Calculated properties

At the GGA-PBEsol level, cubic CsAuCl$_{3}$ (r2SCAN structure) (remark: without dispersion, so weakly bound layers or chains may lie too far apart) shows an average Fermi velocity of 8.85 ×10⁵ m/s. At the r2SCAN + SOC level, YNi4As2 (P42/mnm) (r2SCAN structure) shows an average Fermi velocity of 2.74 ×10⁵ m/s. According to r²SCAN, Zr3Ga5 (Cmcm) (r2SCAN structure, axes b < a < c) has an average Fermi velocity of 4.67 ×10⁵ m/s. At the LAK level, ZrCl (zirconium(I) chloride) (#166) (r2SCAN structure) (remark: without dispersion, so weakly bound layers or chains may lie too far apart; the lattice has imaginary phonons at 295 K in one or more functionals) shows an average Fermi velocity of 2.07 ×10⁵ m/s. According to HSE06, SrPdGe$_{3}$ (#107) (r2SCAN structure) has an average Fermi velocity of 9.62 ×10⁵ m/s. According to HSE06, AgBi$_{6}$S$_{9}$ (#12) (r2SCAN structure, axes b < a < c) (remark: without dispersion, so weakly bound layers or chains may lie too far apart) has an average Fermi velocity of 7.80 ×10⁵ m/s. At the r2SCAN + SOC level, Sr3Al2Ge2 (Immm) (r2SCAN structure, axes a < b < c) shows an average Fermi velocity of 4.90 ×10⁵ m/s. At the r2SCAN + SOC level, fluorite-type lanthanum dihydride (r2SCAN structure) shows an average Fermi velocity of 5.60 ×10⁵ m/s. At the HSE06 level, NaTl-type lithium aluminide (r2SCAN structure) shows an average Fermi velocity of 5.54 ×10⁵ m/s. According to HSE06, YAgSi (#189) (r2SCAN structure) has an average Fermi velocity of 3.85 ×10⁵ m/s. At the LAK level, Y$_{3}$Ru (#62) (r2SCAN structure, axes c < a < b) shows an average Fermi velocity of 2.53 ×10⁵ m/s. According to GGA-PBEsol, Y$_{3}$Cu$_{4}$Si$_{4}$ (#71) (r2SCAN structure, axes a < b < c) has an average Fermi velocity of 5.66 ×10⁵ m/s. At the HSE06 level, Ru$_{2}$B$_{3}$ (#194) (r2SCAN structure) shows an average Fermi velocity of 8.58 ×10⁵ m/s. According to GGA-PBEsol, fluorite-type LuH2 (Fm-3m) (r2SCAN structure) has an average Fermi velocity of 7.34 ×10⁵ m/s. At the GGA-PBEsol level, ThCr2Si2-type YIr$_{2}$Si$_{2}$ (r2SCAN structure) shows an average Fermi velocity of 6.42 ×10⁵ m/s. According to LAK, B2 YRh (#221) (r2SCAN structure) has an average Fermi velocity of 6.86 ×10⁵ m/s.